Calculations on C_i-O_i in 4H-silicon carbide (4H polytype, charge -1, Cs symmetry, local vibrational mode: the 4th highest of 5 found about its light atoms, mostly of atoms other than the defect's C and O, in a phonon gap) with r²SCAN (remark: its lab check passed, but had no case like this) yield an isotope shift of the harmonic wavenumber (¹³C in place of ¹²C at the defect's C) of -1.5 cm-1 and an isotope shift of the harmonic wavenumber (¹⁸O in place of ¹⁶O at the defect's O) of -1.1 cm-1.

With r²SCAN, we obtain for V_Zn-H_i in zinc-blende ZnS (charge -1, C3v symmetry, local vibrational mode: the highest of 3, mainly a stretch of S-H) an isotope shift of the harmonic wavenumber (D in place of the defect's H) of -704.6 cm-1, a harmonic H/D wavenumber ratio (D in place of the defect's H) of 1.392 and an isotope shift of the harmonic wavenumber (³⁴S in place of ³²S at an S 1.36 Å from the defect's H) of -2.2 cm-1.

Calculations on As_Ge-B_Ge in germanium (Ge) (at the measured lattice, charge 0, C3v symmetry, local vibrational mode: the 2nd highest of 2) with r²SCAN yield an isotope shift of the harmonic wavenumber (¹⁰B in place of ¹¹B at the defect's B) of 21.2 cm-1.

With r²SCAN, we obtain for Si_In-V_Ga in CuAu-I ordered In0.5Ga0.5As in P-4m2 (In and Ga in alternate (001) planes (the real alloy is mostly random), charge -2, C1 symmetry, local vibrational mode: the 3rd highest of 3) an isotope shift of the harmonic wavenumber (³⁰Si in place of ²⁸Si at the defect's Si) of -9.2 cm-1.

With r²SCAN, we obtain for B_Ga-V_N in gallium(III) nitride (GaN) (charge +1, C3v symmetry, local vibrational mode: the 4th highest of 5, in a phonon gap) (remark: its lab check passed, but had no case like this) an isotope shift of the harmonic wavenumber (¹⁰B in place of ¹¹B at the defect's B) of 5.1 cm-1.

With r²SCAN, we obtain for N on O's site in bixbyite In2O3 in Ia-3 (charge +3, C1 symmetry, local vibrational mode: the only one, mainly a stretch of O-N) (remark: its lab check passed, but had no case like this) an isotope shift of the harmonic wavenumber (¹⁵N in place of ¹⁴N at the defect's N) of -24.2 cm-1 and an isotope shift of the harmonic wavenumber (¹⁸O in place of ¹⁶O at an O 1.27 Å from the defect's N) of -35.8 cm-1.

Calculations on N_O-Si_Y in cubic yttrium(III) oxide (charge +4, C1 symmetry, local vibrational mode: the highest of 6) with r²SCAN (remark: its lab check passed, but had no case like this) yield an isotope shift of the harmonic wavenumber (³⁰Si in place of ²⁸Si at the defect's Si) of -3.0 cm-1 and an isotope shift of the harmonic wavenumber (¹⁵N in place of ¹⁴N at the defect's N) of -20.6 cm-1.

With r²SCAN, we obtain for N on O's site next to Na on Zn's site in wurtzite ZnO in P63mc (charge -1, C3v symmetry, local vibrational mode: the highest of 2, 2-fold degenerate) (remark: its lab check passed, but had no case like this) an isotope shift of the harmonic wavenumber (¹⁵N in place of ¹⁴N at the defect's N) of -17.1 cm-1.

With r²SCAN, we obtain for C on As's site next to interstitial H in cubic BAs in F-43m (charge 0, C3v symmetry, local vibrational mode: the 7th highest of 9, in a phonon gap) (remark: its lab check passed, but had no case like this) an isotope shift of the harmonic wavenumber (¹³C in place of ¹²C at the defect's C) of -2.6 cm-1.

Calculations on C on O's site next to Ga on Zr's site in monoclinic ZrO2 in P21/c (charge +3, at a 3-fold site of O, C1 symmetry, local vibrational mode: the 3rd highest of 3, mainly a stretch of Ga-C) with r²SCAN (remark: its lab check passed, but had no case like this; may lie within the host's longitudinal optical band) yield an isotope shift of the harmonic wavenumber (¹³C in place of ¹²C at the defect's C) of -9.2 cm-1.

Calculations on Li_Zn-N_Se in zinc(II) selenide (ZnSe) (charge -1, C3v symmetry, local vibrational mode: the 3rd highest of 3, degenerate) with r²SCAN (remark: the cell may be too small) yield an isotope shift of the harmonic wavenumber (⁶Li in place of ⁷Li at the defect's Li) of 24.4 cm-1.

Calculations on O_i-O_i in ordered Hf0.5Zr0.5O2 in Pc (polar orthorhombic phase, Hf and Zr in alternate (001) planes, charge 0, at a 3-fold site of O, C1 symmetry, local vibrational mode: the 2nd highest of 2, mainly a stretch of O-O) with r²SCAN (remark: its lab check passed, but had no case like this; the structure may be metastable in r2SCAN) yield an isotope shift of the harmonic wavenumber (¹⁸O in place of ¹⁶O at both of the defect's O) of -21.8 cm-1 and an isotope shift of the harmonic wavenumber (¹⁸O in place of ¹⁶O at an O 1.46 Å from the defect's O) of -28.5 cm-1.

Calculations on Hf_La-Si_La in hexagonal lanthanum(III) oxide (charge +2, at a 4-fold site of O, C1 but nearly Cs symmetry, local vibrational mode: the 4th highest of 4 found about its light atoms) with r²SCAN (remark: its lab check passed, but had no case like this) yield an isotope shift of the harmonic wavenumber (³⁰Si in place of ²⁸Si at the defect's Si) of -5.9 cm-1.

Calculations on O_i-O_i in zinc-blende Si0.5Ge0.5 (an ordered alloy, charge 0, Cs symmetry, local vibrational mode: the 3rd highest of 7, shared by the defect's O and O) with r²SCAN yield an isotope shift of the harmonic wavenumber (¹⁸O in place of ¹⁶O at both of the defect's O) of -20.9 cm-1 and an isotope shift of the harmonic wavenumber (³⁰Si in place of ²⁸Si at a Si 1.61 Å from the defect's O) of -5.4 cm-1.

Calculations on N on Se's site next to Ta on W's site in 2H-WSe2 in P63/mmc (2H polytype, at the measured lattice, charge 0, Cs symmetry, local vibrational mode: the highest of 4) with r²SCAN yield an isotope shift of the harmonic wavenumber (¹⁵N in place of ¹⁴N at the defect's N) of -20.1 cm-1.

Calculations on C_As-O_As in aluminum arsenide (AlAs) (charge 0, Cs symmetry, local vibrational mode: the 5th highest of 12 found about its light atoms) with r²SCAN (remark: further local modes may be missing) yield an isotope shift of the harmonic wavenumber (¹⁸O in place of ¹⁶O at the defect's O) of -17.9 cm-1.

With r²SCAN, we obtain for Cd_Ga-Si_Ga in gallium(III) phosphide (GaP) (charge 0, Cs symmetry, local vibrational mode: the 3rd highest of 3) an isotope shift of the harmonic wavenumber (³⁰Si in place of ²⁸Si at the defect's Si) of -8.0 cm-1.

Calculations on Si on Hf's site next to interstitial Cu in monoclinic HfO2 in P21/c (charge +2, C1 symmetry, local vibrational mode: the only one, mainly a stretch of O-Si) with r²SCAN (remark: its lab check passed, but had no case like this; may lie within the host's longitudinal optical band) yield an isotope shift of the harmonic wavenumber (³⁰Si in place of ²⁸Si at the defect's Si) of -7.7 cm-1 and an isotope shift of the harmonic wavenumber (¹⁸O in place of ¹⁶O at an O 1.66 Å from the defect's Si) of -29.0 cm-1.

Calculations on N_O-Zr_Sc in cubic scandium(III) oxide (charge 0, C1 symmetry, local vibrational mode: the only one) with r²SCAN (remark: its lab check passed, but had no case like this) yield an isotope shift of the harmonic wavenumber (¹⁵N in place of ¹⁴N at the defect's N) of -15.3 cm-1.